| formula | system | theory | remark | result |
|---|---|---|---|---|
| NF3 adsorbate on dimerized Si0.5Ge0.5(100), 2×1 reconstruction, every dimer atom carrying exactly one Cl | adsorbed as the whole molecule, 0.82 per square nanometre | r2SCAN+rVV10 | one random arrangement of the alloy; at best metastable, as a reacted form is lower in r2SCAN+rVV10 | surface preparation energy (distortion to the adsorption geometry) 0.00 eV; molecular deformation energy on adsorption 0.00 eV; interaction energy of the strained adsorbate and surface in the distortion/interaction analysis -0.17 eV; non-local van der Waals contribution to the adsorption energy -0.11 eV; change in vibrational zero-point energy (ZPE) due to adsorption 0.01 eV; highest adsorbate harmonic frequency 1040 cm⁻¹ |
| NH3 adsorbed on low-cristobalite SiO2(101) with a surface F density of 4.9 nm⁻² | adsorbed as the whole molecule, 0.61 per square nanometre | r2SCAN+rVV10 | - | surface preparation energy (distortion to the adsorption geometry) 0.04 eV; molecular deformation energy on adsorption 0.00 eV; interaction energy of the strained adsorbate and surface in the distortion/interaction analysis -0.38 eV; non-local van der Waals contribution to the adsorption energy -0.10 eV; change in vibrational zero-point energy (ZPE) due to adsorption 0.05 eV; highest adsorbate harmonic frequency 3574 cm⁻¹ |
| SiMe3(OH) adsorbed on bare W(110) | coverage 0.88 per nm², intact | r2SCAN+rVV10 | - | surface preparation energy (distortion to the adsorption geometry) 0.11 eV; molecular deformation energy on adsorption 0.12 eV; interaction energy of the strained adsorbate and surface in the distortion/interaction analysis -1.47 eV; non-local van der Waals contribution to the adsorption energy -0.45 eV |
| atomic S adsorbed on hydroxylated α-Al2O3(0001), with 15.3 bridging OH per nm² | adsorbate loading of 0.73 per nm² | r2SCAN+rVV10 | - | surface preparation energy (distortion to the adsorption geometry) 0.54 eV; interaction energy of the strained adsorbate and surface in the distortion/interaction analysis -2.07 eV; non-local van der Waals contribution to the adsorption energy -0.16 eV; change in vibrational zero-point energy (ZPE) due to adsorption 0.04 eV; highest adsorbate harmonic frequency 679 cm⁻¹ |
| SiH3(NMe2) adsorbed on Ru(0001), with a quarter layer of O in hcp hollows (2×2) | adsorbed as the whole molecule, 0.99 per square nanometre | r2SCAN+rVV10 | at best metastable, as a reacted form is lower in r2SCAN+rVV10 | surface preparation energy (distortion to the adsorption geometry) 0.14 eV; molecular deformation energy on adsorption 0.28 eV; interaction energy of the strained adsorbate and surface in the distortion/interaction analysis -1.72 eV; non-local van der Waals contribution to the adsorption energy -0.59 eV |
| Pt(MeCp)Me3 adsorbed on bare Ge(100), with buckled dimers (p(2×2)) | adsorbed as the whole molecule, 0.78 per square nanometre | r2SCAN+rVV10 | partly dissociated, with a bond stretched by over 18%; at best metastable, as a reacted form is lower in r2SCAN+rVV10 | surface preparation energy (distortion to the adsorption geometry) 1.13 eV; molecular deformation energy on adsorption 3.20 eV; interaction energy of the strained adsorbate and surface in the distortion/interaction analysis -6.01 eV; non-local van der Waals contribution to the adsorption energy -0.68 eV |
| CO adsorbed on fluorinated bixbyite Y2O3(111), with 3.1 bridging F per nm² | coverage 0.52 per nm², intact | r2SCAN+rVV10 | - | surface preparation energy (distortion to the adsorption geometry) 0.02 eV; molecular deformation energy on adsorption 0.00 eV; interaction energy of the strained adsorbate and surface in the distortion/interaction analysis -0.46 eV; non-local van der Waals contribution to the adsorption energy -0.10 eV; change in vibrational zero-point energy (ZPE) due to adsorption 0.04 eV; highest adsorbate harmonic frequency 2217 cm⁻¹ |
| AlMe2Cl adsorbed on bare monoclinic WO3(001) | coverage 0.92 per nm², intact | r2SCAN+rVV10 | at best metastable, as a reacted form is lower in r2SCAN+rVV10 | surface preparation energy (distortion to the adsorption geometry) 0.47 eV; molecular deformation energy on adsorption 0.52 eV; interaction energy of the strained adsorbate and surface in the distortion/interaction analysis -2.78 eV; non-local van der Waals contribution to the adsorption energy -0.39 eV |